Calculated properties

We ran PET-OMat-S (machine-learned potential) on cubic Ba$_2$RuFeO$_6$ (space group Fm$\bar{3}$m, #225) and found that its G$_H$ is 79.38 GPa, its Young's modulus (Voigt–Reuss–Hill average) is 201.1 GPa, its C11 is 225.1 GPa, its C12 is 102.8 GPa, its C44 is 94.52 GPa and its ν$_{VRH}$ is 0.267.
When tetragonal ZrWCoSi$_2$ (space group I$\bar{4}$m2, #119) (+3% biaxial strain in the (001) plane) is calculated with DFT-LDA, the calculated energy gap is 0.00 eV.
When tetragonal Sr$_3$SnHf$_2$O$_9$ (space group P4/mmm, #123) (at 1.5 GPa) is calculated with r2SCAN meta-GGA, the electron effective mass is 0.44 m_0.
When cubic NbMnRuGa (space group F$\bar{4}$3m, #216) (-4.5% biaxial strain in the (001) plane) is calculated with DFT-LDA, the net spin moment is 0.08 μB per atom.
When rhombohedral Ba$_2$OsBiO$_6$ (space group R$\bar{3}$, #148) is calculated with HSE06 hybrid DFT (remark: doubtful: it includes the strain energy of another functional's geometry), the ΔE$_f$ is -1.88 eV per atom.
When trigonal Ba$_3$CaIr$_2$O$_8$ (space group P$\bar{3}$m1, #164) is calculated with DFT (PBEsol), the DOS within ~0.4 eV of E$_F$ is 0.401 states/eV per atom, the spin polarization near the Fermi level is -0.57 % and the maximum local spin moment is 0.055 μB.
We ran DSH on RbAsBr4 (space group #5) and found that its calculated lowest direct bandgap is 4.480 eV.
When RuPtAl2 (space group P4/mmm) is calculated with PET-OMat-S (machine-learned potential) (remark: without LO-TO splitting), the maximum zone-center phonon frequency (no LO-TO splitting) is 321 1/cm.